Calculations on FeCo4Pd3Pt3Cu [Pm] with HSE06 (remark: doubtful: the cell isn't fully relaxed) yield an enthalpy of formation of -0.44 eV atom⁻¹.
Calculations on Fe6SiGe2 [P-62m] with SCAN yield an enthalpy of formation of -0.18 eV atom⁻¹.